First-principles data

r²SCAN+U predicts that VSb2O6(OH) [P-1] has a largest atom-resolved magnetic moment of 1.49 μ_B, a saturation magnetisation μ_0M_s of 0.00 T and a lowest energy among non-FM spin configurations, referenced to FM of -21 meV per magnetic atom.
r²SCAN+rVV10 predicts that Cs3TaS4 [Cmc2_1] has a mass density of 4.08 g/cm³, an energy above the lowest-energy combination of other phases of 42 meV atom⁻¹ and a crystal binding energy relative to isolated atoms of 4.38 eV per atom.